At the r2SCAN meta-GGA level, Pt2PaAcGe2 (#164) shows a plasma frequency of 0.55 eV, a rms Fermi velocity of 1.62 ×10⁵ m/s, a resistivity times mean free path of 294 ×10⁻¹⁶ Ω m², a lowest plasma frequency of 0.49 eV, a highest plasma frequency of 0.57 eV and a resistivity times mean free path along best axis of 253 ×10⁻¹⁶ Ω m².
At the r2SCAN meta-GGA level, Ga3Zn4AuCa2 (#115) shows a nearest neighbours (Zn–Ga) of 2.45 Å, a nearest neighbours (Au–Zn) of 2.58 Å and a nearest neighbours (Ca–Zn) of 3.20 Å.